Calculated properties

crystal	space group	system	theory	result
MgHfNiZn	F-43m	-	PBEsol+DMFT	largest persistent d-electron local moment in the paramagnet 0.085 Bohr magnetons; highest instantaneous on-site magnetic moment of the d electrons 0.994 Bohr magnetons; QP mass enhancement 1.150
Na2TiNi2S4	C2/m	-	PBEsol+DMFT	largest persistent d-electron local moment in the paramagnet 0.236 Bohr magnetons; highest instantaneous on-site magnetic moment of the d electrons 1.503 Bohr magnetons; QP mass enhancement 1.599
titanium disulfide	I41/amd	Ru_Ti, 1-in-8 replacement	PBEsol+DMFT	largest persistent d-electron local moment in the paramagnet 0.391 Bohr magnetons; highest instantaneous on-site magnetic moment of the d electrons 1.442 Bohr magnetons
(10-10) Ti2Cu3Si surface	P63/mmc	t_film = 8.4 Å	PBEsol+DMFT	largest persistent d-electron local moment in the paramagnet 0.812 Bohr magnetons; highest instantaneous on-site magnetic moment of the d electrons 1.806 Bohr magnetons; QP mass enhancement 1.526
Sc3FeGa3Sn2	P-62m	neutral Ga-on-Sc antisite, 27-atom cell	PBEsol+DMFT	largest persistent d-electron local moment in the paramagnet 0.231 Bohr magnetons; highest instantaneous on-site magnetic moment of the d electrons 1.748 Bohr magnetons
LaNiSb	P63/mmc	(11-20) surface, 8.7 Å film	PBEsol+DMFT	largest persistent d-electron local moment in the paramagnet 0.051 Bohr magnetons; highest instantaneous on-site magnetic moment of the d electrons 0.968 Bohr magnetons
Co7NiCu4	P3m1	Pd_Co (site 4 of 7), dopant: Pd, 14.3%	PBEsol+DMFT	largest persistent d-electron local moment in the paramagnet 1.063 Bohr magnetons; highest instantaneous on-site magnetic moment of the d electrons 1.703 Bohr magnetons
LaCr4Se8	R-3m	neutral La_i, 26-atom simulation cell	PBEsol+DMFT	largest persistent d-electron local moment in the paramagnet 3.159 Bohr magnetons; highest instantaneous on-site magnetic moment of the d electrons 3.387 Bohr magnetons